Calculated properties

At the vdW-DF-C09 level, Na2NiZnO4 (P2/m, no. 10) shows a calculated band gap of 0.00 eV. At the HSE03 level, ScAuOSe (Cmme) shows a calculated band gap of 0.58 eV. According to HSE06, ScZn2SbS3O3 (P1, no. 1) has a calculated band gap of 1.97 eV. According to mBJ, AlBNP (P3m1, no. 156) (at 15 GPa) has a calculated band gap of 2.14 eV. According to PBEsol+DMFT, LiVCoAl (F-43m, no. 216) (-2.4% biaxial strain in the (001) plane) has a calculated band gap of 0.00 eV. According to HISS, AgNCO (P21/m, no. 11) (-1% biaxial strain in the (001) plane) has a calculated band gap of 5.17 eV. At the optB88-vdW level, KTlTeSe4 (Cm, no. 8) (+2.4% biaxial strain in the (001) plane) shows a calculated band gap of 0.69 eV. At the HSE06+D3(BJ) level, Nb4Si3GeS4 (I-42m) (on the lattice of Nb4Si3GeSe4) shows a calculated band gap of 0.00 eV.